Computed values

hybrid DFT (HSE06) run on O₃RhY (Cmcm) finished: calculated least direct gap = 3.11 eV, calculated band gap with spin-orbit coupling = 3.03 eV
r²SCAN+rVV10 run on ordered Mg₀.₂₅Zn₀.₇₅Te₀.₂₅S₀.₇₅ (P3m1) finished: energy of formation = -0.97 eV per atom
r²SCAN+rVV10 run on B₃GeNa (R3̄m) finished: energy of formation = -0.11 eV per atom
HSEsol run on Ca5Ag12ZnTe12 (P-31m) finished: energy of formation = -0.71 eV per atom
HSEsol run on Li4Sr2CaSi2N6 (C2/m) finished: net moment = 0.00 μB per atom
DFT (r2SCAN) run on C₆Pb₅Zr₈ (P2/m) finished: net moment = 0.00 μB per atom
hybrid DFT (HSE06) run on potassium bismuthate (KBiO₃) (Cmcm) finished: volume = 17.6 Å³ per atom
r²SCAN+U run on Li2FeO3 (C2/m) finished: shear modulus = 74 GPa, Young's modulus = 179 GPa